Simulation summary

Formula, Symmetry, Case, Method, Remark, Result
Ta5W4Pd, P4/mmm, "neutral Ta monovacancy (VTa) (next to 4 Pd, 6 Ta and 4 W), 40-atom supercell", r2SCAN+SOC, -, electronic density of states near the Fermi level (within about 0.4 eV) 0.674 states/eV per atom
Cu3AsS4, P-43m, "neutral Cu monovacancy (VCu), 32-atom supercell", DFT (PBEsol), -, average outward relaxation of the first-neighbor shell around the defect -0.057 angstrom; maximum host-atom displacement Δr_max 0.125 angstrom
Hf3Co4Si4, Immm, -, OFR2, -, electronic density of states near the Fermi level (within about 0.4 eV) 0.642 states/eV per atom
ScPtGa, P-62m, -, DFT (r2SCAN), -, E_form -1.16 eV per atom
NiPo, P63/mmc, -, DFT (PBEsol), -, lowest ω_opt(Γ) (< 0 if imaginary) 88.26 1/cm
Rb4IrO4, I4/m, "(100) surface, film 4.1 angstroms in thickness", hybrid DFT (HSE06), not the ground state, largest atomic spin magnetic moment 1.402 μ_B
Zr5NbPt2, P-4m2, -, DFT (r2SCAN), -, atomic volume 19.6 Å³/atom
LaAu2, Imma, -, r2SCAN+D3(BJ)+SOC, doubtful: it includes the strain energy of another functional's geometry, E_form -0.88 eV per atom
Cs2KI3, P-3m1, -, DFT (PBEsol), without LO-TO splitting, maximum zone-center phonon frequency (no LO-TO splitting) 109 1/cm
LaPt2Ni, C2/m, "Y substituting for La (20-fold site), 1 in 9", DFT (PBEsol), -, electronic density of states near the Fermi level (within about 0.4 eV) 0.774 states/eV per atom; electron spin polarization in an energy window around E_F -4.79 %; net μ_spin per cell 1.787 μ_B; largest atomic spin magnetic moment 0.191 μ_B
Y5CN4, R-3m, -, DFT (r2SCAN), -, electronic density of states near the Fermi level (within about 0.4 eV) 0.236 states/eV per atom
TaSnSe2, P6_3/mmc, "neutral B interstitial (B_i), 32-atom cell, chemical potentials of the pure elements", DFT (r2SCAN), "doubtful: the cells may differ in a second way, such as a distortion that only some of them made, so their differences needn't come from the stated change", formation energy E_f 2.37 eV
Ti3Nb2Al2C3, R-3m, "neutral Nb vacancy, 40-atom cell, from the pure elements", DFT (r2SCAN), -, formation energy E_f 4.77 eV
MgCd2HgTe4, Amm2, "Zn substituting for Cd, 1 in 8", HISS+SOC, -, computed widest band gap in the vicinity of the Fermi level 1.196 eV; computed E_LUMO − E_HOMO 1.196 eV
Gd2B3C2, Cmmm, "(010) surface, film 13.6 angstroms in thickness", PBEsol+SOC, -, magnetization M 2.00 μB per atom
MnHfSb2, P-3m1, "(10-10) surface, 10.3 Å film", hybrid DFT (HSE06), -, computed electronic band gap 0.00 eV
MgGaAlO4, C2/m, "neutral Al monovacancy (VAl), 42-atom supercell", hybrid DFT (HSE06), -, computed widest band gap in the vicinity of the Fermi level 3.590 eV; computed E_LUMO − E_HOMO 0.469 eV; net μ_spin per cell 3 μ_B; largest atomic spin magnetic moment 0.747 μ_B
Mn3Fe2Co, Cmm2, -, MACE-MPA-0 (machine-learned potential), -, bulk modulus B 108 GPa
Zn3AsCl3, Pm, "neutral As-on-Cl antisite (site 3 of 3), 28-atom cell", hybrid DFT (HSE06), "doubtful: the moment doesn't fit the electron count, so bands are partly filled on this k-mesh", computed widest band gap in the vicinity of the Fermi level 1.242 eV; computed E_LUMO − E_HOMO 0.000 eV; net μ_spin per cell 1.5 μ_B; largest atomic spin magnetic moment 0.501 μ_B
GaAl3P2As2, Amm2, -, DFT (PBEsol), -, E_form -0.46 eV per atom
Mn2CoNi, I-4m2, "(100) surface, film 3.5 angstroms in thickness", DFT (r2SCAN), -, magnetization M 2.82 μB per atom
BaCuTeO6, P312, "(11-20) surface, film 5.1 angstroms in thickness", DFT (r2SCAN), -, electron work function 7.22 eV
TiVC2, P6_3/mmc, "(11-20) surface, film 6.0 angstroms in thickness", HSEsol, -, computed electronic band gap 0.00 eV
Ba2Au4In3Sb, P-4m2, "neutral Au monovacancy (VAu) (site 1 of 3), 30-atom supercell", DFT (PBEsol), doubtful: it relaxed to a cell whose proportions differ from the given one's by over 8%, electronic density of states near the Fermi level (within about 0.4 eV) 0.529 states/eV per atom